First-principles data

tetragonal MnZn₃N (P4/mmm) by DFT-LDA => calculated E_gap 0.00 eV
trigonal Zn₄STe₃ (P3m1) by r²SCAN+D3(BJ) => calculated E_gap 0.92 eV
trigonal Ga₂AlP₂As (P3m1) by PBEsol+D3(BJ) => calculated E_gap 1.38 eV
orthorhombic germanium carbide (GeC) (Iba2) by HSE06 hybrid DFT => calculated E_gap 0.92 eV
CdZn4S3Te2 (R3m), at 2 GPa by HSE12s => calculated E_gap 1.37 eV
HgPb2Sn3Te6 (C2/m) by HSE12s+SOC => calculated E_gap 0.00 eV
rhombohedral Y₃ScO₆ (R3̄), +2% uniaxial strain along [11-20] by r²SCAN+D3(BJ) => calculated E_gap 5.21 eV
rhombohedral Sc₂TeS (R3m), +2% biaxial strain in the (11-20) plane by BEEF-vdW => calculated E_gap 0.00 eV
Zr3S4Te2 (P-3m1) by HSE06 hybrid DFT => calculated E_gap 0.00 eV
orthorhombic Pb₃CdSn₂Te₆ (Amm2) by rev-vdW-DF2 => calculated E_gap 0.00 eV
RbPbTlBr6 (P312), -0.75% biaxial strain in the (11-20) plane by GW (G₀W₀@r²SCAN) => calculated E_gap 3.36 eV
IrTeS2 (C2/m) by HSE06 hybrid DFT => calculated E_gap 0.00 eV